Calculated properties

Within GGA-PBEsol, rock-salt LuSe (Fm-3m) is found to have an electronic density of states near the Fermi level (within about 0.4 eV) of 0.494 states/eV per atom. Zn substituting for Al (next to 4 As) in Al2PAs (R3m) (1 in 16) was studied in HSEsol, where its theoretical largest energy gap near the Fermi level equals 1.587 eV and its theoretical gap between the highest occupied and lowest unoccupied levels equals 0.000 eV. Within PET-MAD-S 1.6 (machine-learned potential), CaPbF4 (calcium lead fluoride) (#11) is found to have a ΔHf of -3.39 eV per atom. A 2D sheet of SnGeSb4Te8 (#8) (2 layers) was studied in rVV10, where its mean nearest-neighbour distance equals 3.028 Å, its thickness excluding van der Waals radii equals 25.62 Å and its average interlayer spacing equals 14.21 Å.